First-principles data

p(2×1)-O/Mo(110) (0.5 ML, threefold hollow), surface Mo atom (bonded to O and 10 Mo, and to N of the adsorbate; 0.9 Å below the adsorbate-free surface's top heavy atom; one of 2 alike) beside the adsorbed product of the step Ti(NMe2)4 → Ti(NMe2)3* + NMe2*, adsorbate coverage of 0.89 per nm² by r²SCAN ΔSCF on r²SCAN+rVV10 geometries (remark: its lab check passed, but had no case like this; the product may have lower forms) => Mo 3d5/2 binding energy (referenced to the Fermi level, calibrated to one measured line) 228.02 eV, Mo 3d5/2 core-level shift with respect to the substrate line 0.13 eV, Mo 3d5/2 CLS in the initial-state approximation, relative to the substrate peak 0.29 eV, core-hole screening contribution to the Mo 3d5/2 BE shift relative to the substrate signal -0.16 eV